Calculated properties

BaAgI2Br in C2 by HSE06 (remark: doubtful: it includes the strain energy of another functional's geometry) → ΔE_mix vs. C2/m BaAgI3 and C2/m BaAgBr3 10.72 meV/atom
CoAuCu in P3m1, +1% biaxial strain in the (11-20) plane by r2SCAN → density of states within about 0.2 eV of the Fermi energy 0.662 states/eV per atom, mean Fermi velocity ⟨v_F⟩ 4.467 10⁵ m/s, spin polarization ratio near the Fermi energy -59.21 %, largest local spin magnetic moment μ_spin 2.067 Bohr magnetons, ΔE vs. the undeformed cell 1.912 meV/atom, ⟨σ_∥⟩ (tension positive) 2.325 GPa